First-principles data

Formula & Case & Theory & Remark & Mean nearest-neighbor distance of Cl [Å] & Shortest nearest-neighbor distance of Cl [Å] & Longest nearest-neighbor distance of Cl [Å] & Displacement of Cl from the lattice site [Å] & Mean nearest-neighbor distance of the replaced atom in the undoped host [Å] \\
\hline
In2O3 in the Ia-3 structure with 2.08% substitution of O by Cl (9.5×10²⁰ cm⁻³) & periodic array of neutral dopants, at the undoped r2SCAN lattice, site symmetry 1 & r²SCAN & not checked against measurements & 2.517 & 2.403 & 2.648 & 0.33 & 2.188 \\